DFT results

rev-vdW-DF2 predicts that CH₃NC(CH₃)O* + O* → CH₃C(O)NCH₂* + OH* on Ru(0001) (remark: not checked against measurements) has a reaction energy relative to isolated adsorbed species, without coadsorbate interactions of 0.40 eV.
optB88-vdW//r2SCAN+rVV10 predicts that the reaction MoO2(acac)2 → MoO(acac)2* + O* (MoO2(acac)2 = bis(acetylacetonato)dioxomolybdenum) at a full inhibitor layer of bis(dimethylamino)dimethylsilane (bound by SiMe2(NMe2)2 → SiC6H17N2* + ½ H2; 2.0 per nm²) on bare Mo(110) (1.54 nm² cell) (remark: not checked against measurements; the inhibitors move aside, over an unknown barrier) has a final-state energy with products adsorbed, relative to reactants at infinite separation of -1.12 eV.
HSE06-D3(BJ)//r2SCAN+rVV10 gives the reaction [C4H7O2]* + HfCl4 → Cl* + [C4H7O2]HfCl3 at a full inhibitor layer of butanoic acid (bound by nPrCOOH + OH* → C4H7O2* + H2O; 3.4 per nm²) on amorphous SiO₂ surface with an OH density of 4.1 nm⁻² (1.45 nm² cell) (remark: not checked against measurements; one patch of a glass that a learned potential made; the separated products may be too high; the slab has a lower form) a reaction energy to the fully separated products, referenced to the separated reactants of 0.39 eV.
r2SCAN+rVV10//rev-vdW-DF2 gives PO* → O* + P* on Al-terminated θ-CuAl₂(001) (remark: not checked against measurements) a reaction energy relative to isolated adsorbed species, without coadsorbate interactions of -1.88 eV.
rev-vdW-DF2//r2SCAN+rVV10 predicts that the reaction Hf(NMe2)4 → HfC8H24N4(H)* (in which the surface's O-H bond parts, with what it took from the surface in brackets; Hf(NMe2)4 = tetrakis(dimethylamido)hafnium) at a full inhibitor layer of hexanethiol (bound by HexSH + OH* → C6H13S* + H2O; 4.2 per nm²) on amorphous HfO₂ surface with an OH density of 6.7 nm⁻² (1.19 nm² cell) (remark: not checked against measurements; one patch of a glass that a learned potential made; other bonds change too) has a final-state energy with products adsorbed, relative to reactants at infinite separation of 0.01 eV.
r2SCAN+rVV10//rev-vdW-DF2 gives CH₂CCCH₂CHC* + O* → CH₂CCCHCHC* + OH* on Ir(211) (remark: not checked against measurements) a reaction energy relative to isolated adsorbed species, without coadsorbate interactions of -0.10 eV.
rev-vdW-DF2//r2SCAN+rVV10 predicts that the reaction AlMe2(OiPr) → AlMe(OiPr)* + Me* (AlMe2(OiPr) = isopropoxodimethylaluminium) at a full inhibitor layer of acetic acid (bound by AcOH → C2H3O2* + ½ H2; 7.4 per nm²), less one molecule per cell, on bare W(110) surface (1.48 nm² cell) (remark: not checked against measurements; the inhibitors move aside, over an unknown barrier) has a final-state energy with products adsorbed, relative to reactants at infinite separation of -0.42 eV.
r2SCAN+rVV10//rev-vdW-DF2 predicts that O₂* → 2 O* on Al/Sc-terminated Al₃Sc(111) (remark: not checked against measurements) has a reaction energy relative to isolated adsorbed species, without coadsorbate interactions of -5.88 eV.
rev-vdW-DF2//r2SCAN+rVV10 gives the reaction Si-H* + SiMe3(NMe2) → Si-NMe2* + SiHMe3 (SiMe3(NMe2) = (dimethylamino)trimethylsilane) on (0001)-oriented 4H-SiC whose topmost Si atoms each carry one chemisorbed H (0.98 nm² cell) (remark: not checked against measurements; on the hexagonally stacked one of this polytype's two terraces) a final-state energy with products adsorbed, relative to reactants at infinite separation of 0.05 eV, a reaction energy to the fully separated products, referenced to the separated reactants of 0.36 eV and a byproduct desorption energy, E_des of 0.31 eV.
RPBE//rev-vdW-DF2 predicts that the reaction BHOCH(CH2N(CH3)2)(CH3)* → dmap* + BH* on Cu(111) (dmap: 1-dimethylamino-2-propoxide) (remark: not checked against measurements) has a reaction energy relative to isolated adsorbed species, without coadsorbate interactions of 1.31 eV.
RPBE//r2SCAN+rVV10 predicts that the reaction F* + H* → HF(g) (recombinative desorption) at the two atoms of one dimer (Ge-F and Ge-H) on otherwise H-covered Si(001)-2×1 (2.36 nm² cell) (remark: not checked against measurements) has a ΔE to the non-interacting products (reaction energy) of 1.32 eV, a reaction energy to the adsorbed products, before desorption of 1.25 eV and an E_des (product) of 0.07 eV.
rev-vdW-DF2 gives the decomposition step of surface-bound cyclic C(CHCH)CHCHCHCH to cyclic C(CHC)CHCHCHCH plus adsorbed H on Rh(111) (remark: not checked against measurements) a reaction energy relative to isolated adsorbed species, without coadsorbate interactions of 0.00 eV.